DFT results

Calculations on Rb3AgO2 (Ibam) with DFT-r2SCAN yield a lowest ω_opt(Γ) (< 0 if imaginary) of 21.56 cm⁻¹, a ⟨ε∞⟩ of 3.461 and a directionally averaged long-wavelength refractive index of 1.860.
With DFT-PBEsol, we obtain for TiTaHfRu3 (P3m1) a lowest ω_opt(Γ) (< 0 if imaginary) of 130.0 cm⁻¹, a phonon resistivity ρph perpendicular to c at T = 300 K of 22.96 μΩ·cm, a c-axis electron-phonon resistivity at 300 K of 19.06 μΩ·cm, an electron-phonon coupling strength λ of 0.399 and an electron MFP at 300 K of 9.555 nm.
With DFT-PBEsol, we obtain for CaVNiAs2 (I-4m2) (same cell size and shape as SrVNiAs2) a lowest ω_opt(Γ) (< 0 if imaginary) of 90.99 cm⁻¹.
Calculations on ZrAl2Ga (I4/mmm) with DFT-HSE06 yield a lowest ω_opt(Γ) (< 0 if imaginary) of 79.83 cm⁻¹.
Calculations on ε-Ag3Sn (Pmmn) with DFT-PBEsol yield a lowest ω_opt(Γ) (< 0 if imaginary) of 65.78 cm⁻¹.
Calculations on platinum dinitride (PtN2) (Pa-3) (biaxially strained by +0.8% in the (001) plane) with DFT-PBEsol yield a lowest ω_opt(Γ) (< 0 if imaginary) of 176.0 cm⁻¹, a ⟨ε∞⟩ of 19.18 and a directionally averaged long-wavelength refractive index of 4.379.
Calculations on R-Nb2O5 (C2/m) (-1% uniaxial strain along [001]) with DFT-HSE06 yield a lowest ω_opt(Γ) (< 0 if imaginary) of 127.4 cm⁻¹.
With DFT-PBEsol, we obtain for Zr3MoSi2 (Cmmm) a lowest ω_opt(Γ) (< 0 if imaginary) of 128.5 cm⁻¹.
Calculations on Ga3AlAsSb3 (Pmm2) (biaxially strained by -2.4% in the (100) plane) with SevenNet-0 (machine-learned potential) yield a lowest ω_opt(Γ) (< 0 if imaginary) of 54.58 cm⁻¹.
Calculations on MgPdAu6 (I4/mmm) with DFT-r2SCAN yield a lowest ω_opt(Γ) (< 0 if imaginary) of 46.35 cm⁻¹.
Calculations on Cs2K2Cd4AsP3 (Cm) (P = 0.5 GPa) with DFT-PBEsol yield a lowest ω_opt(Γ) (< 0 if imaginary) of 39.70 cm⁻¹.
Calculations on Ca4As2ClI (R-3m) with DFT (LDA) yield a lowest ω_opt(Γ) (< 0 if imaginary) of 49.26 cm⁻¹.
With DFT-PBEsol, we obtain for BaHfAs2O8 (C2/m) (P = 16 GPa) a lowest ω_opt(Γ) (< 0 if imaginary) of -62.09 cm⁻¹, a ⟨ε∞⟩ of 3.824 and a directionally averaged long-wavelength refractive index of 1.956.
With DFT-PBEsol, we obtain for MgSc2HfO6 (R-3) a lowest ω_opt(Γ) (< 0 if imaginary) of 130.5 cm⁻¹, a ⟨ε∞⟩ of 4.158, a directionally averaged long-wavelength refractive index of 2.039 and a signed birefringence (nε − nω) of -0.349.
With PET-OMat-S (machine-learned potential), we obtain for V2W3CN4 (P3m1) a lowest ω_opt(Γ) (< 0 if imaginary) of 76.21 cm⁻¹.
Calculations on ZnHg3S4 (Amm2) (same cell size and shape as ZnHg3Se4) with BEEF-vdW yield a lowest ω_opt(Γ) (< 0 if imaginary) of -26.22 cm⁻¹.